DFT results

monoclinic Bi2Sc5Sb2Te (space group C2/m) by MACE-MPA-0 (machine-learned potential) -> G_Hill 39.13 GPa, VRH Young's modulus 96.95 GPa, maximum phonon frequency at Γ (simulation cell) 193.7 cm⁻¹, mixing energy relative to Sc5Bi4Te and Sc5Sb4Te in the I4/m structure 1.178 meV per atom, Poisson's ratio from the Hill-averaged bulk and shear moduli 0.239, isotropic aggregate VP 4.221 km/s
monoclinic ZrHf2S2Se4 (space group C2/m) by MACE-MPA-0+D3(BJ) (machine-learned potential) -> G_Hill 26.14 GPa, VRH Young's modulus 62.81 GPa, Poisson's ratio from the Hill-averaged bulk and shear moduli 0.202
rhombohedral SnGe3S2Se2 (space group R3m) by DFT (PBEsol) -> G_Hill 30.83 GPa, VRH Young's modulus 76.47 GPa, elastic stiffness constant C11 111.4 GPa, elastic stiffness constant C12 25.15 GPa, elastic stiffness constant C13 32.67 GPa, elastic stiffness constant C33 56.65 GPa
monoclinic SrBa2B2O6 (space group C2/m) by DFT (PBEsol) -> G_Hill 33.48 GPa, VRH Young's modulus 88.37 GPa, Poisson's ratio from the Hill-averaged bulk and shear moduli 0.320, isotropic aggregate VP 5.004 km/s, transverse elastic wave velocity in the polycrystal 2.577 km/s
Ir7NiSn2Ge2 (space group Cm) by SevenNet-l3i5 (machine-learned potential) -> G_Hill 48.62 GPa, VRH Young's modulus 135.7 GPa, maximum phonon frequency at Γ (simulation cell) 239.7 cm⁻¹, mixing energy relative to Ir7NiGe4 and Ir7NiSn4 in the C2/m structure 6.187 meV per atom, Poisson's ratio from the Hill-averaged bulk and shear moduli 0.395, isotropic aggregate VP 4.190 km/s
monoclinic GaIn3TeSe2S (space group P2/m) by PET-MAD-S 1.6+D3(BJ) (machine-learned potential) -> G_Hill 16.64 GPa, VRH Young's modulus 42.03 GPa, maximum phonon frequency at Γ (simulation cell) 275.8 cm⁻¹, mixing energy relative to Ga4TeSe2S and In4TeSe2S in the P2/m structure 27.30 meV per atom, Poisson's ratio from the Hill-averaged bulk and shear moduli 0.263
SrZn2F6 (space group P-31m) by DFT (PBEsol) -> G_Hill 25.69 GPa, VRH Young's modulus 69.04 GPa, elastic stiffness constant C11 113.6 GPa, elastic stiffness constant C12 64.77 GPa, elastic stiffness constant C13 58.26 GPa, elastic stiffness constant C33 84.31 GPa
monoclinic TiTa2Nb2 intermetallic (space group C2/m) by PET-OMat-S (machine-learned potential) -> G_Hill 30.59 GPa, VRH Young's modulus 86.28 GPa, Poisson's ratio from the Hill-averaged bulk and shear moduli 0.410, isotropic aggregate VP 4.283 km/s, transverse elastic wave velocity in the polycrystal 1.672 km/s, Debye temperature from elastic wave velocities 215.0 K
tetragonal AgSbF4 (space group P4/mmm) by r2SCAN meta-GGA -> G_Hill 27.26 GPa, VRH Young's modulus 74.06 GPa, elastic stiffness constant C11 144.2 GPa, elastic stiffness constant C12 75.86 GPa, elastic stiffness constant C13 59.04 GPa, elastic stiffness constant C33 117.1 GPa
Rh3Ni (space group I4/mmm) by PET-OMat-S (machine-learned potential) -> G_Hill 121.3 GPa, VRH Young's modulus 310.3 GPa, elastic stiffness constant C11 344.6 GPa, elastic stiffness constant C12 183.2 GPa, elastic stiffness constant C13 177.1 GPa, elastic stiffness constant C33 348.4 GPa
rhombohedral HfSHBr (space group R3m) by MACE-MPA-0+D3(BJ) (machine-learned potential) -> G_Hill 32.02 GPa, VRH Young's modulus 82.85 GPa, elastic stiffness constant C11 206.9 GPa, elastic stiffness constant C12 82.21 GPa, elastic stiffness constant C13 9.64 GPa, elastic stiffness constant C33 80.89 GPa
chalcopyrite SnZnSb2 by MACE-MPA-0 (machine-learned potential) -> G_Hill 16.08 GPa, VRH Young's modulus 43.08 GPa, elastic stiffness constant C11 54.38 GPa, elastic stiffness constant C12 37.30 GPa, elastic stiffness constant C13 39.25 GPa, elastic stiffness constant C33 63.18 GPa